Simulation summary

When Ta2NbMoSe8 [Pmm2] is calculated with rev-vdW-DF2, the volume per atom is 22 Å³/atom. When Eu<sub>2</sub>Zn<sub>7</sub>Al [P-4m2, no. 115] (ε_[110] = -1%, uniaxial) is calculated with HSE06, the calculated electronic band gap is 0.0 eV. We ran HSE06 on Mg<sub>5</sub>S<sub>3</sub>Se<sub>2</sub> [Immm, no. 71] and found that its calculated electronic band gap is 2.9 eV. When Pd<sub>2</sub>Pt<sub>6</sub>In [Imm2, no. 44] (under biaxial strain of +1.5% in the (100) plane) is calculated with r²SCAN, the volume per atom is 16 Å³/atom. When C<sub>14</sub>H<sub>16</sub>Cu<sub>2</sub>N<sub>8</sub>S<sub>4</sub> [P-1, no. 2] (at 1 GPa) is calculated with HLE16, the net magnetization is 0.0 Bohr magnetons per atom. We ran r²SCAN on CaMoN<sub>2</sub> [Pmmn, no. 59] and found that its density is 5.330 g/cm3, its mean nearest-neighbor separation is 2.040 Å, its a-axis length is 3.173 Å, its b-axis lattice constant is 4.024 Å, its unit cell dimension c is 8.005 Å and its average Mo-site bond length (5 nearest neighbors) is 2.106 Å. When Cu<sub>2</sub>CoHfSe<sub>4</sub> [I-42m, no. 121] is calculated with PET-OMat-S (machine-learned potential) (remark: without LO-TO splitting), the maximum zone-center phonon frequency (no LO-TO splitting) is 224 cm^-1. When SrAs<sub>4</sub>O<sub>6</sub>Br<sub>2</sub> [I4/mmm, no. 139] is calculated with HSE06+D3(BJ) (remark: doubtful), the calculated smallest valence-to-conduction band gap at the same k-point is 1.621 eV. When 4H hexagonal Ag (ε_[0001] = -2%, uniaxial) is calculated with r²SCAN, the average DOS within approximately ±0.2 eV of the Fermi level is 0.265 states/eV per atom and the mean carrier speed at the Fermi energy is 14.27 10⁵ m/s. We ran PBEsol+DMFT on ReFe<sub>5</sub>Ni [R3m, no. 160] and found that its largest local d moment surviving at long times in the paramagnet is 1.698 μ_B, its maximum short-time (τ = 0) d-shell moment is 2.357 μ_B and its quasi-particle mass in units of the bare band mass is 2.838. We ran r²SCAN on Ga<sub>3</sub>Al<sub>2</sub>N<sub>3</sub>As<sub>2</sub> [Cm, no. 8] and found that its formation enthalpy is -0.6 eV per atom. When MgSnO3 [P4/mbm] is calculated with PBEsol, the formation enthalpy is -1.9 eV per atom. When CuZrF<sub>6</sub> [R-3, no. 148] is calculated with PBEsol+DMFT, the largest local d moment surviving at long times in the paramagnet is 0.959 μ_B and the maximum short-time (τ = 0) d-shell moment is 0.982 μ_B. When SrMoFeP<sub>2</sub> [I-4m2, no. 119] is calculated with HSE06, the volume per atom is 19 Å³/atom. When ScGaB<sub>2</sub>O<sub>6</sub> [R-3, no. 148] is calculated with HSE06, the calculated smallest valence-to-conduction band gap at the same k-point is 6.673 eV and the reciprocal of the direction-averaged inverse hole effective mass is 2.020 m0. When SiCl3 [R-3] (-0.8% biaxial strain in the (0001) plane) is calculated with r2SCAN+rVV10, the calculated smallest valence-to-conduction band gap at the same k-point is 5.792 eV. When C<sub>14</sub>H<sub>9</sub>I [Pnma, no. 62] is calculated with rVV10 (remark: doubtful), the electron band mass is 1.91 m0. When Au<sub>2</sub>GaAsSe<sub>4</sub> [I-4, no. 82] is calculated with SCAN+rVV10, the energy at which optical absorption first reaches 10 per micrometre is 1.115 eV, the R at 589 nm is 40.79 %, the 589 nm refractive index is 2.956, the extinction coefficient κ (λ = 589 nm) is 2.078, the 193 nm refractive index is 1.977 and the extinction coefficient κ (λ = 193 nm) is 1.877. We ran BLYP on Cu<sub>2</sub>CdGeS<sub>3</sub>Se [Cm, no. 8] and found that its electron band mass is 0.09 m0. We ran PBEsol on Nb<sub>2</sub>Ru<sub>5</sub>Ir [Pmmm, no. 47] and found that its average DOS within approximately ±0.2 eV of the Fermi level is 1.032 states/eV per atom. When Zr<sub>3</sub>Ge [Pm-3n, no. 223] is calculated with PET-OMat-S (machine-learned potential), the polycrystalline longitudinal sound velocity is 4.503 km/s, the polycrystalline shear wave velocity is 2.156 km/s and the θ<sub>D</sub> from the mean sound velocity is 263.0 K. We ran LDA on Y2Ag2In3 [C2/m] and found that its calculated electronic band gap is 0.0 eV. When CoPd<sub>2</sub>PtS<sub>6</sub> [R-3, no. 148] is calculated with MACE-MPA-0 (machine-learned potential) (remark: without LO-TO splitting), the maximum zone-center phonon frequency (no LO-TO splitting) is 283 cm^-1. We ran LDA on HgZn<sub>3</sub>Se<sub>3</sub>Te [P3m1, no. 156] and found that its calculated electronic band gap is 0.0 eV. We ran PBEsol on Cd<sub>2</sub>Zn<sub>5</sub>Se<sub>7</sub> [R3m, no. 160] and found that its volume per atom is 24 Å³/atom. When BaCu<sub>3</sub>O<sub>4</sub> [Cmmm, no. 65] (ε_[100] = -0.75%, uniaxial) is calculated with PBEsol, the average DOS within approximately ±0.2 eV of the Fermi level is 0.337 states/eV per atom, the spin polarization around the Fermi energy is 2.16 % and the uniaxial stress (+ tensile, − compressive) is -1.517 GPa. When LaHg2Tl [Fm-3m] is calculated with r²SCAN, the volume per atom is 27 Å³/atom. We ran r²SCAN on Al<sub>4</sub>Pb [P-3m1, no. 164] and found that its volume per atom is 20 Å³/atom. We ran LDA+U on CuNCO [Cm, no. 8] (remark: doubtful) and found that its reciprocal of the direction-averaged inverse hole effective mass is 3.323 m0. When U2Fe3Ge [P63/mmc] is calculated with BEEF-vdW, the calculated electronic band gap is 0.0 eV. We ran EAM (force field) on FeCo<sub>3</sub>Pt [P2<sub>1</sub>/m, no. 11] (at 8 GPa) and found that its volume per atom is 11 Å³/atom. We ran RPA@r2SCAN on PbB<sub>2</sub>O<sub>3</sub>F<sub>2</sub> [P31m, no. 157] and found that its formation enthalpy is -2.6 eV per atom.